Computed values

[r2SCAN+rVV10] PbZrO3 [Pbam], Ga substituting for Pb (8-fold site), 1 in 8: ΔE_sub = 0.93 eV
[PET-MAD-S 1.6 (machine-learned potential)] tetragonal PdGaAl [I4mm], substitutional Zn impurity at the Ga site, sublattice concentration 1/9: ΔE_sub = -0.33 eV
[PET-OMat-S (machine-learned potential)] triclinic In₂GaPAs₂ [P1], substitutional Si impurity at the P site, sublattice concentration 1/6: ΔE_sub = 1.28 eV
[hybrid DFT (HSE06)] orthorhombic Hf₅Co₂Pt [Fmmm], substitutional Pd impurity at the Pt site, sublattice concentration 1/4: ΔE_sub = 1.27 eV
[PET-OMat-S (machine-learned potential)] tetragonal KCu₄S₃ [P4/mmm], substitutional Ba impurity at the K site, sublattice concentration 1/4: ΔE_sub = -1.70 eV
[DFT (PBEsol)] In2Si2O7 [C2/m], Fe substituting for Si, 1 in 8: ΔE_sub = 6.20 eV
[AM05] monoclinic Ga₇NP₃As₃ [Cm], substitutional Si impurity at the P site (site 2 of 3), sublattice concentration 1/9 (remark: doubtful: it includes the strain energy of another functional's geometry): ΔE_sub = 1.63 eV
[hybrid DFT (HSE06)] Ti4AgIn3 [Fmmm], Cd substituting for In (next to 4 Ag and 8 Ti), 1 in 12 (remark: doubtful: it includes the strain energy of another functional's geometry): ΔE_sub = 0.72 eV
[DFT (PBEsol)] tetragonal MgLaYAg [P4mm], substitutional Zn impurity at the Mg site, sublattice concentration 1/8: ΔE_sub = -0.41 eV
[r2SCAN+D3(BJ)-ATM] triclinic BaZnP₂O₇ [P1̄], substitutional Sb impurity at the Zn site, sublattice concentration 1/4 (remark: doubtful: it includes the strain energy of another functional's geometry): ΔE_sub = 3.55 eV
[DFT (PBEsol)] rhombohedral AgInSe₂ [R3̄m], substitutional Ru impurity at the Ag site, sublattice concentration 1/13: ΔE_sub = 0.26 eV
[r2SCAN+SOC] orthorhombic TaIrSi [Pnma], substitutional Sb impurity at the Si site, sublattice concentration 1/8 (remark: doubtful: it includes the strain energy of another functional's geometry): ΔE_sub = 3.04 eV
[DFT (PBEsol)] stannite-type Cu₂ZnSiTe₄, substitutional Re impurity at the Cu site, sublattice concentration 1/10 (remark: doubtful): ΔE_sub = 3.77 eV
[hybrid DFT (HSE06)] Mg3Nb6O11 [P-3m1], Al substituting for Mg (6-fold site), 1 in 6: ΔE_sub = 0.68 eV
[SCAN] trigonal CoNiCuAl₂ [P3m1], substitutional Au impurity at the Cu site, sublattice concentration 1/6 (remark: doubtful: it includes the strain energy of another functional's geometry): ΔE_sub = -0.57 eV
[DFT (PBEsol)] trigonal NbSi₄C₅ [P3m1], substitutional Ta impurity at the Nb site, sublattice concentration 1/7: ΔE_sub = -0.15 eV
[DFT (r2SCAN)] Ta2AlC MAX phase [P63/mmc], Pb substituting for Al, 1 in 8: ΔE_sub = 1.87 eV
[r2SCAN+D3(BJ)] CdI2-type TiTe₂, substitutional Bi impurity at the Te site, sublattice concentration 1/18: ΔE_sub = 1.33 eV
[DFT (PBEsol)] tetragonal Ca₅In [P4/mmm], substitutional Ag impurity at the In site, sublattice concentration 1/4: ΔE_sub = 0.54 eV
[DFT (r2SCAN)] cubic TiSiO₄ [F4̄3m], substitutional Al impurity at the Si site, sublattice concentration 1/4: ΔE_sub = 2.60 eV
[DFT (PBEsol)] orthorhombic Cd₂GeAs₄ [Pnma], substitutional Ga impurity at the Ge site, sublattice concentration 1/4: ΔE_sub = -0.10 eV
[rev-vdW-DF2] monoclinic ordered HfS₁.₂Se₀.₈ [C2/m], substitutional I impurity at the Se site (site 1 of 2), sublattice concentration 1/12 (remark: doubtful: it includes the strain energy of another functional's geometry): ΔE_sub = 0.25 eV
[hybrid DFT (HSE06)] La2Si2O7 [P1], Se substituting for O (site 1 of 14), 1 in 28: ΔE_sub = 4.22 eV
[DFT (r2SCAN)] monoclinic La₂YLuO₆ [P2₁/c], substitutional Ti impurity at the Lu site, sublattice concentration 1/4: ΔE_sub = 1.88 eV
[DFT (r2SCAN)] hexagonal Nb₅Ga₄ [P6₃/mcm], substitutional Li impurity at the Ga site (9-fold site), sublattice concentration 1/16: ΔE_sub = 2.37 eV
[r2SCAN+rVV10] hexagonal CaLaPt₄In₂ [P6̄m2], substitutional Ag impurity at the Pt site (next to 3 Ca, 3 In, 1 La and 4 Pt), sublattice concentration 1/16 (remark: doubtful): ΔE_sub = 0.98 eV
[DFT (PBEsol)] trigonal NbS [P3̄m1], substitutional Hf impurity at the Nb site, sublattice concentration 1/18: ΔE_sub = -0.89 eV
[DFT (PBEsol)] D019 Mn3Ga [P63/mmc], W substituting for Ga, 1 in 6 (remark: not the ground state; doubtful): ΔE_sub = 0.34 eV
[DFT (LDA)] eta-Fe₅Si₃, substitutional Pd impurity at the Fe site (15-fold site), sublattice concentration 1/20 (remark: doubtful: it includes the strain energy of another functional's geometry): ΔE_sub = -0.05 eV
[DFT (PBEsol)] monoclinic ordered Cd₀.₃₇₅Zn₀.₆₂₅Te [Cm], substitutional Cl impurity at the Te site (site 6 of 8), sublattice concentration 1/24 (remark: doubtful): ΔE_sub = 0.17 eV
[N12] rhombohedral Sr₂CuO₂Cl [R3̄m], substitutional N impurity at the O site, sublattice concentration 1/8 (remark: doubtful: it includes the strain energy of another functional's geometry): ΔE_sub = 5.05 eV
[r2SCAN+SOC] rock-salt TiC, substitutional Re impurity at the Ti site, sublattice concentration 1/16 (remark: doubtful): ΔE_sub = 2.37 eV